Crystal  Space group  System  Method  Remark  Result  measured
orthorhombic elemental sulfur  C2221  biaxially strained by +1.5% in the (001) plane, cell otherwise fixed  GLLB-SC  -  theoretical E_g (direct) 3.232 eV  -
orthorhombic CdCa3O4  Pmmm  under biaxial strain of -0.5% in the (001) plane  PET-OMAD-S+D3(BJ) (machine-learned potential)  -  total energy per atom referenced to zero strain 0.510 meV per atom; mean in-plane stress σ_∥ (positive = tensile) -1.257 GPa  -
LuSbO4  I41/a  -  AM05  -  m_e* 0.34 m0  -
cubic Ti4RuBe3  Im-3m  -  PBEsol  -  near-Fermi-level density of states (DOS, window half-width ≈ 0.4 eV) 0.510 states/eV per atom; G_VRH 84.33 GPa; Young's modulus E in the Hill approximation 213.9 GPa; maximum phonon frequency at Γ (simulation cell) 499.8 1/cm; enthalpy of mixing ΔH_mix from the Pm-3m end members BeTi and RuTi 43.24 meV per atom; ν_VRH 0.268  -
hexagonal SnAgTi6  P-6m2  -  PBEsol  -  c44 35.82 GPa; ν_VRH 0.344; isotropic aggregate V_P 5.413 km s⁻¹; transverse elastic wave velocity in the polycrystal 2.643 km s⁻¹; Debye temperature Θ_D from the average sound velocity 344.1 K  -
MgCdS2  R3m  -0.5% uniaxial strain along [0001]  PBEsol  -  volume 24 Å³ per atom  -
trigonal Pd2ZrO6  P-31m  -  HLE17  -  hole effective mass (harmonic mean over directions) 1.714 m0  -
galena (PbS)  Fm-3m  -  PET-OMAD-S (machine-learned potential)  doubtful: it includes the strain energy of another functional's geometry  formation energy per atom -0.5 eV per atom  formation enthalpy = -100 kJ/mol (298 K)
WMoSSe3  P3m1  -  r2SCAN-L  doubtful: it includes the strain energy of another functional's geometry  formation energy per atom -0.7 eV per atom  -
orthorhombic Zn4CdMgTe6  Pmm2  -  PBEsol  doubtful  static dielectric constant ε_0 11  -
monoclinic Ni2Pd5Ag3  Pm  -  LDA  -  magnetic moment 0.2 Bohr magnetons per atom  -
tetragonal Ge3Sn  P-4m2  -  PBEsol  -  near-Fermi-level density of states (DOS, window half-width ≈ 0.2 eV) 0.060 states/eV per atom  -
tetragonal Cu2Ni  I4/mmm  -  PBEsol+DMFT  -  largest lasting magnetic moment of any d shell in the paramagnetic regime 0.210 μ_B; largest instantaneous d-shell magnetic moment 0.988 μ_B; quasi-particle mass in units of the bare band mass 1.661  -
orthorhombic SnBiAgS4  Imma  -  LDA  -  volume 23 Å³ per atom  -
monoclinic Hg4S2SeTe  Cm  in the unit cell of Cd4S2SeTe  PBEsol  -  lowest Γ-point phonon frequency excluding acoustic modes (imaginary reported as negative) 11.39 1/cm  -
tetragonal SnIn2AgAu2  P-4m2  under biaxial strain of -2.25% in the (001) plane  HSE06  -  near-Fermi-level density of states (DOS, window half-width ≈ 0.2 eV) 0.283 states/eV per atom; mean in-plane stress σ_∥ (positive = tensile) -1.352 GPa  -
rhombohedral BeRbK3P2  R3m  -  PBEsol  -  lowest Γ-point phonon frequency excluding acoustic modes (imaginary reported as negative) 53.34 1/cm  -
YTi2N3  P-3m1  on the lattice of YZr2N3  r2SCAN+D3(BJ)-ATM  -  near-Fermi-level density of states (DOS, window half-width ≈ 0.2 eV) 0.399 states/eV per atom  -
trigonal PbSn5Te6  P-31m  -  PBEsol  -  near-Fermi-level density of states (DOS, window half-width ≈ 0.4 eV) 0.222 states/eV per atom; G_VRH 19.11 GPa; Young's modulus E in the Hill approximation 49.77 GPa; maximum phonon frequency at Γ (simulation cell) 129.2 1/cm; enthalpy of mixing ΔH_mix from the P63/mmc end members PbTe and SnTe 1.816 meV per atom; ν_VRH 0.302  -
Zn2InPN4  Pmn21  -  r2SCAN  -  m_e* 0.26 m0  -
tetragonal NbZr2ScO8  I-4  -  HSE06  -  volume 11 Å³ per atom  -
trigonal BAl3N2P2  P3m1  -  r2SCAN+SOC  -  near-Fermi-level density of states (DOS, window half-width ≈ 0.2 eV) 0.092 states/eV per atom  -
Co2Al2Ge  P-3m1  -  SCAN  -  volume 13 Å³ per atom  -
monoclinic ScGaMgSe2Te2  C2  -  PBEsol  -  transverse elastic wave velocity in the polycrystal 1.509 km s⁻¹; Debye temperature Θ_D from the average sound velocity 162.4 K  -
tetragonal Be4CsAs3  P4/mmm  -  PBE0  -  theoretical energy band gap 1.8 eV  -
GaAl2P3  I-4m2  -1.2% uniaxial strain along [001]  PBEsol  -  volume 20 Å³ per atom  -
rhombohedral Zn3PtMg2  R-3m  -  SCAN+rVV10  -  volume 15 Å³ per atom  -
monoclinic AuKRbAs  P21/m  under biaxial strain of -0.75% in the (010) plane  DSH  -  theoretical energy band gap 2.0 eV  -
monoclinic FeC2N2Se2  C2/m  -  PBEsol+SOC  not the ground state  magnetic moment 0.6 Bohr magnetons per atom  -
In3PSb2  Pmm2  -  PET-OMat-S (machine-learned potential)  -  incompressibility 42 GPa  -
Ti3In3Al2  P-62m  -  LDA  -  formation energy per atom -0.3 eV per atom  -
orthorhombic Mo2YLaN6  Amm2  under biaxial strain of -1.5% in the (010) plane  r2SCAN  -  theoretical energy band gap 0.9 eV  -